DFT results

formula & space group & theory & result \\
\hline
CsSiH$_5$ & Imma, no. 74 & r2SCAN shifted to the HSE06 gap & index of refraction for a-polarized light (589 nm) 1.93; RI at 589 nm (along b) 1.78; c-axis refractive index at 589 nm 1.83 \\
thallic sulfide (Tl$_2$S$_3$) & Cmc2$_1$, no. 36 & r2SCAN+rVV10 & S–S nearest-neighbor distance 2.08 Å; minimum Tl–S interatomic distance 3.08 Å \\